First-principles data

crystal & space group & system & theory & remark & result \\
\hline
K2MnF6 & P63mc & (10-10) surface, ending in half a plane of K over F, from the bulk band edges & HSE06 & - & ionization potential 9.0 eV \\
CaPdF6 & R-3 & (01-12) surface, ending in F over 2 F & r²SCAN & - & surface energy 0.4 J/m² \\
(110)-oriented AgHg₂InTe₄ surface & I4̄2m, tetragonal & terminated by half a plane of Hg₂Te₂ over AgInTe₂ & r²SCAN+rVV10 & - & outer atoms move out from slab middle (Hg) -0.99 Å; outer atoms move out from slab middle (Te) 0.19 Å \\
Sn₀.₆₁₉Cr₀.₃₈₁Se₂ & P3̄m1, trigonal & statistically disordered mixed crystal & r²SCAN+rVV10 & - & mean nearest neighbour distances (Sn–Se) 2.70 Å; mean nearest neighbour distances (Cr–Se) 2.54 Å \\
half-Heusler HfIrSb & F-43m & (331) surface, ending in Sb over Ir, from the bulk band edges & HSE06 & - & electron affinity 2.9 eV \\
SrMg₂Bi₂ & P3̄m1, trigonal & Dy_{Sr} & HSE06 & 4f levels left out & transition level above valence band (+1/0) 1.13 eV; transition level below conduction band (+1/0) 0.00 eV \\
Zr2Ru3Sb2 & R3m & (01-12) surface, ending in half a plane of Ru over 2 Zr & r²SCAN & - & work function 3.5 eV \\
(001)-oriented NaAlGe surface & P4/nmm, tetragonal & terminated by Na over Ge & r²SCAN & - & surface energy 0.3 J/m² \\
Ge₀.₆₁₉Si₀.₃₈₁O₂ & P4₂/mnm, tetragonal & statistically disordered mixed crystal & r²SCAN & - & mixing energy 21.1 meV/atom; interaction parameter 0.269 eV per shared site; density 5.57 g/cm³; volume above Vegard's law 0.1 % \\
L12 NbRu3 & Pm-3m & (110) surface, ending in NbRu over 2 Ru and, on the other side, ending in 2 Ru over NbRu & r²SCAN & - & mean surface energy 2.71 J/m²; mean tensile surface stress averaged over directions 2.2 N/m \\
Ni₂Sc₂O₇ & Fd3̄m, cubic & - & r²SCAN & - & energy of formation -2.3 eV per atom \\
MoTe₂ & P6̄m2, hexagonal & N_{Te}, site 2h at 1/3 2/3 0.08, in the growth that favours it most & r²SCAN+rVV10 with HSE06 band edges & - & formation energy with Fermi level in mid gap 1.69 eV \\
TlLuTe₂ & R3̄m, rhombohedral & Hᵢ, in the growth that favours it most & r²SCAN+rVV10 with HSE06 band edges & - & formation energy with Fermi level in mid gap 1.14 eV \\
(112)-oriented SrS₂ surface & I4/mcm, tetragonal & terminated by S over Sr₂S₂, from the bulk band edges & r²SCAN & - & electron affinity 2.3 eV \\
LaNiCuSi2 & P4/nmm & (100) surface, ending in LaNiCuSi2 over LaNiCuSi2 & r²SCAN & - & tensile surface stress averaged over directions 2.2 N/m \\
(110)-oriented elpasolite Rb₂NaYF₆ surface & Fm3̄m, cubic & terminated by half a plane of F over Rb₂NaYF₂, from the bulk band edges & r²SCAN & - & electron affinity 1.2 eV \\
SrGaTaO₅ & C2/c, monoclinic & Pm_{Sr} & r²SCAN with HSE06 band edges & further charges may be stable & zero phonon line (hole capture at charge 0) 4.79 eV; relaxation energy (hole capture at charge 0) 0.83 eV; mean phonon energy (hole capture at charge 0) 87 meV; lower bound on the Huang Rhys factor (hole capture at charge 0) 9.6; classical barrier to nonradiative capture (hole capture at charge 0) 4.69 eV; emission peak if radiative (hole capture at charge 0) 3.96 eV \\
olivine FePO4 & Pnma & (110) surface, ending in half a plane of O over Fe, half a plane of O and P, from the bulk band edges & r²SCAN+U & - & ionization potential 8.5 eV \\
Cu₆As₄S₉ & P1, triclinic & F_{S}, site 1a at 0.25 0.49 1.01 & r²SCAN with HSE06 band edges & further charges may be stable & zero phonon line (electron capture at charge 0) 0.80 eV; relaxation energy (electron capture at charge 0) 0.86 eV \\
(100)-oriented Sm₅Ir₂ surface & C2/c, monoclinic & terminated by Sm over Ir & r²SCAN & - & surface energy 1.0 J/m² \\
MgZn₂S₃ & Imm2, orthorhombic & S_{Zn} & HSE06 & - & transition level above valence band (-1/-2) 2.62 eV; transition level below conduction band (-1/-2) 1.07 eV \\
Sr2SnSbAs & P21/m & (10-1) surface, ending in Sn over Sb & r²SCAN+rVV10 & - & outer atoms move out from slab middle (Sn) -1.30 Å \\
SrMgSbF & P4/nmm, tetragonal & La_{Sr}, in the growth that favours it most & r²SCAN with HSE06 band edges & further charges may be stable & formation energy with Fermi level in mid gap 0.16 eV \\
Ca₄AsPO & I4mm, tetragonal & Hᵢ & HSE06 & - & transition level above valence band (+1/-1) 1.18 eV; transition level below conduction band (+1/-1) 0.85 eV \\